Calculated properties

[SevenNet-0 (machine-learned potential)] BeHgZn2Te4 in C2, under biaxial strain of +2.4% in the (001) plane: volume = 30.0 Å³ per atom